Within DFT (PBEsol), quaternary Heusler CrFeCoGa (F-43m) is found to have an elastic constant C12 of 209.0 GPa, an elastic constant C44 of 125.9 GPa, a largest spin moment on one atom of 1.444 μB and a Poisson's ratio (Hill average) of 0.371.
CoAgP (F-43m, cubic) was studied in DFT (PBEsol), where its elastic constant C12 equals 125.2 GPa, its elastic constant C44 equals 22.28 GPa, its largest spin moment on one atom equals 0.176 μB, its Poisson's ratio (Hill average) equals 0.413, its longitudinal speed of sound in a polycrystal equals 4.926 km/s and its transverse speed of sound in a polycrystal equals 1.893 km/s.
Within DFT (PBEsol), AuCuPdTi (I-4m2, tetragonal) is found to have an elastic constant C12 of 171.7 GPa, an elastic constant C13 of 148.2 GPa, an elastic constant C33 of 248.1 GPa, an elastic constant C44 of 76.29 GPa, a largest spin moment on one atom of 0.310 μB and a Drude plasma energy (mean over directions) of 3.475 eV.
AlCuCoIr (F-43m, cubic) was studied in DFT (PBEsol), where its elastic constant C12 equals 194.6 GPa, its elastic constant C44 equals 144.3 GPa, its largest spin moment on one atom equals 0.879 μB and its Poisson's ratio (Hill average) equals 0.337.
RhRuMnGe (F-43m, cubic) was studied in DFT (PBEsol), where its elastic constant C12 equals 190.5 GPa, its elastic constant C44 equals 124.6 GPa, its largest spin moment on one atom equals 3.365 μB, its Poisson's ratio (Hill average) equals 0.317, its longitudinal speed of sound in a polycrystal equals 5.962 km/s and its transverse speed of sound in a polycrystal equals 3.087 km/s.
Within DFT (PBEsol), MnFe2Co (R-3m) (remark: doubtful) is found to have an elastic constant C12 of 143.3 GPa, an elastic constant C13 of 85.73 GPa, an elastic constant C33 of 484.6 GPa, an elastic constant C44 of 121.8 GPa, a largest spin moment on one atom of 1.341 μB and a Poisson's ratio (Hill average) of 0.241.
PdCo2Mn (P4mm, tetragonal) was studied in r2SCAN meta-GGA (remark: doubtful: it relaxed to a cell whose proportions differ from the given one's by over 8%), where its elastic constant C12 equals 132.5 GPa, its elastic constant C13 equals 138.0 GPa, its elastic constant C33 equals 200.6 GPa, its elastic constant C44 equals 109.4 GPa, its largest spin moment on one atom equals 3.890 μB and its Poisson's ratio (Hill average) equals 0.322.
Within DFT (PBEsol), MnFeNb2 (Fm-3m, cubic) is found to have an elastic constant C12 of 163.0 GPa, an elastic constant C44 of 63.13 GPa, a largest spin moment on one atom of 1.019 μB, a Poisson's ratio (Hill average) of 0.352, a longitudinal speed of sound in a polycrystal of 6.072 km/s and a transverse speed of sound in a polycrystal of 2.905 km/s.